gaseous GeH2(tBu), name: (tert-butyl)dihydridogermanium
functional: G0W0@ωB97X-D3(BJ)//ωB97X-D3(BJ)
remark: not checked against measurements
binding energy of occupied level 1 (counted from the highest, with levels of like energy grouped): 8.0 eV
binding energy of occupied level 2 (counted from the highest, with levels of like energy grouped): 10.0 eV
binding energy of occupied level 3 (counted from the highest, with levels of like energy grouped): 10.3 eV
binding energy of occupied level 4 (counted from the highest, with levels of like energy grouped): 11.6 eV
binding energy of occupied level 5 (counted from the highest, with levels of like energy grouped): 11.9 eV
binding energy of occupied level 6 (counted from the highest, with levels of like energy grouped): 12.1 eV